orthorhombic TaNb2W2Ru (Cmmm) by PET-OMAD-S (machine-learned potential) -> B0 228 GPa
rhombohedral Pd3CuNi2In6 (R-3) by SevenNet-l3i5 (machine-learned potential) -> B0 88 GPa
tetragonal Au6Pd (P4/mmm) by EAM (force field) -> B0 155 GPa
orthorhombic TaNb2Cr2Mo (Cmmm) by MACE-MPA-0 (machine-learned potential) -> B0 240 GPa
trigonal ScAl2F9 (P-3m1) by GGA-PBEsol -> B0 115 GPa
orthorhombic MoTaNbAl9 (Fmm2) by GGA-PBEsol -> B0 140 GPa
hexagonal SrAgSi (P63/mmc) by PET-MAD-S 1.6 (machine-learned potential) -> B0 55 GPa
orthorhombic CaAuAg (Imm2) by GGA-PBEsol -> B0 70 GPa
tetragonal Ti4PtCu (P4/mmm) by EAM (force field) -> B0 123 GPa
LuTaN2O (Ima2) by r²SCAN -> B0 229 GPa
tetragonal YPdGa6 (P4/mmm) by GGA-PBEsol -> B0 89 GPa
orthorhombic BaTa2O6 (barium metatantalate) (Pbam) by PET-OMat-S+D3(BJ) (machine-learned potential) -> B0 129 GPa
tetragonal Ti2NbB2 (P4/mbm) by PET-MAD-S 1.6 (machine-learned potential) -> B0 176 GPa
tetragonal MoCo2Al3 (P4/mmm) by GGA-PBEsol -> B0 188 GPa
CuMn2As2O8 (P-1) by GGA-PBEsol -> B0 73 GPa
tetragonal CdZn4Te4S (I-4) by Stillinger-Weber (force field) -> B0 68 GPa
cubic KNaCdSn (F-43m) by PET-MAD-S 1.6 (machine-learned potential) -> B0 25 GPa
orthorhombic TiPt5 (Cmmm) by GGA-PBEsol -> B0 270 GPa
TaMo7 (Im-3m) by EAM (force field) -> B0 258 GPa
tetragonal Sn3CGe2 (I-4m2) by DFT-LDA -> B0 73 GPa
orthorhombic MoGeSi (Cmmm) by HSE -> B0 208 GPa
monoclinic Pb2BiNbO6 (C2/m) by GGA-PBEsol -> B0 122 GPa
AlGeSb (P-3m1) by HSE -> B0 56 GPa
triclinic Na2Al2SeS3 (P1) by PET-OMat-S (machine-learned potential) -> B0 15 GPa
BaSr3Mg2Sb4 (Cm) by GGA-PBEsol -> B0 34 GPa
tetragonal YCuBC (P4/nmm) by PET-OMat-S (machine-learned potential) -> B0 138 GPa
RbLi2Bi (R-3m) by WC -> B0 15 GPa
TiMnTe4 (P-3m1) by DFT-LDA -> B0 41 GPa
tetragonal Zr2HfIn3 (P4/mmm) by GGA-PBEsol -> B0 106 GPa
rhombohedral PtFe2Ni (R-3m) by GGA-PBEsol -> B0 222 GPa
rhombohedral GaAl2B2Sb5 (R3m) by PET-MAD-S 1.6 (machine-learned potential) -> B0 63 GPa
trigonal Sn2TeS6 (P-31m) by PET-OMat-S+D3(BJ) (machine-learned potential) -> B0 31 GPa